Relaxed structures from a DFT study of the gas-phase protolysis IrCl(CO)3 + H2O2 → Ir(OOH)(CO)3 + HCl

They can include metastable forms and fragments. Learned potentials proposed many of the starting structures.

A free molecule (3 C, 1 H, 1 Ir and 5 O atoms, singlet), relaxed in ωB97X-D3(BJ):
10
pbc="F F F"
Ir 0.332 0.07 -0.183
C 1.446 -1.337 -0.949
O 2.074 -2.151 -1.421
C 1.316 1.386 -1.08
O 1.924 2.198 -1.613
C -0.932 1.429 0.431
O -1.666 2.232 0.738
O -0.595 -1.377 0.798
O -1.63 -0.862 1.658
H -2.27 -1.588 1.621

The reactants' complex (3 C, 1 Cl, 2 H, 1 Ir and 5 O atoms, singlet), relaxed in ωB97X-D3(BJ):
12
pbc="F F F"
Ir 0.915 0.488 -0.36
C 0.525 1.455 -1.904
O 0.282 2.043 -2.853
C -0.309 1.579 0.72
O -0.966 2.231 1.366
C 2.233 -0.607 -1.281
O 3.015 -1.25 -1.783
Cl 1.372 -0.758 1.572
O -2.165 -0.655 0.982
H -2.722 -0.861 1.748
O -1.542 -1.916 0.732
H -0.637 -1.748 1.061
